Simulation summary

formula	space group	system	theory	remark	surface energy γ [J m⁻²]
(001) VNbO4 surface	P2/c	5.0 Å slab	MACE-MPA-0 (machine-learned potential)	-	1.0
(010) AgBi2Se3Cl surface	P21/m	8.2 Å slab	DFT (LDA)	doubtful: it includes the strain energy of another functional's geometry	0.5
(110) Sc4ZrRh surface	C2/m	12.6 Å slab	PET-OMat-S (machine-learned potential)	-	1.4
(10-11) Co3Al4 surface	R-3m	6.8 Å slab	PET-OMat-S (machine-learned potential)	-	2.0
(110) Sr2P surface	Fd-3m	11.0 Å slab	DFT (r2SCAN)	-	0.7
(11-20) BaRhCu2 surface	R3m	6.4 Å slab	DFT-PBEsol	-	1.1
(001) Ca2Ag3In2 surface	C2/m	19.6 Å slab	PET-MAD-S 1.6 (machine-learned potential)	-	0.9
(11-20) HgSnBi2 surface	R-3m	8.8 Å slab	optB86b-vdW	doubtful: it includes the strain energy of another functional's geometry	0.5
(100) Hf2Ni2Au surface	P4/mbm	10.4 Å slab	PET-OMat-S (machine-learned potential)	-	1.9
(101) Pd4Si surface	P4/nbm	9.1 Å slab	DFT (r2SCAN)	-	1.5
(110) MoCo2Al surface	P4/mmm	9.5 Å slab	EAM (force field)	-	1.7
Ni4CuAl3	P4/mmm	(110) surface, 8.1 Å film	hybrid DFT (HSE06)	doubtful: it includes the strain energy of another functional's geometry	1.7